Simulation summary

Formula & Symmetry & Theory & Phonon-limited resistivity at 77 K by Ziman's formula in r2SCAN, with any correction for spin-orbit coupling [μΩ cm] \\
\hline
Ta4C3 & R3m & the Boltzmann equation for a metal (r2SCAN, scaled by Ziman's formula, with PBEsol's spin-orbit correction) & 8.77 \\
RuPtBe2 & Fm-3m & the Boltzmann equation for a metal (r2SCAN, scaled by Ziman's formula, with PBEsol's spin-orbit correction) & 1.23 \\